First-principles data

At the r2SCAN level, Mn at the Σ11 (332)[1-10] symmetric tilt grain boundary in bcc Mo (Mo substitutional site, 2.5 Å off the boundary plane, 1 solute/0.93 nm²) (remark: this method missed its lab check) shows a segregation energy relative to a substitutional site in bulk Mo (negative = favorable segregation) of -0.15 eV.